First-principles data

Task: estimate the ωB97M-V with measured sublimation enthalpies result for the reaction Ni(Me-amd)2(g) + SiH4(g) → Ni(s) + [CH3][N]1[SiH]2[N]([CH3])[C]12[CH3](g) + C2H6(g) + 2 CH2NH(g) (Me-amd: N,N'-dimethylacetamidinate) (remark: this method missed its lab check).
Answer: ΔH(298 K) of reaction 0.12 eV

Q: What does ωB97M(2) with measured sublimation enthalpies give for the reaction Co(CH2CHCH2)(CO)3(g) + 1/6 (CH3)2NNH2(g) → Co(s) + 3/2 CH2CCH2(g) + 3/2 CO2(g) + 1/3 HCN(g) (remark: the same calculation in ωB97M-V missed its lab check)?
A: The ΔH(298 K) of reaction is 3.77 eV.

Task: estimate the ωB97M-V with measured sublimation enthalpies result for the reaction W((CH3)3CN)2(N(CH3)2)2(g) + 3 H2(g) → W(s) + 4 HCN(g) + 8 CH4(g) (remark: this method missed its lab check).
Answer: ΔH(298 K) of reaction 0.86 eV